Computed values

crystal  symmetry  system  theory  E_form [eV]
CoNiAs  P-62m  neutral vacancy on the cobalt sublattice (V_Co), vs. pure elements, 27 atoms/cell  r2SCAN meta-GGA  -0.63